First-principles data

[PET-OMat-S+D3(BJ) (machine-learned potential)] CuAl3P2Se2 in P-4m2: ΔH_f = -0.6 eV atom⁻¹
[HSEsol] SrCaRu2SiGe in #99: density of states within about 0.4 eV of the Fermi energy = 0.242 states/eV per atom, excess enthalpy over a mechanical mixture of P4mm SrCaRu2Ge2 and P4mm SrCaRu2Si2 = -5.818 meV atom⁻¹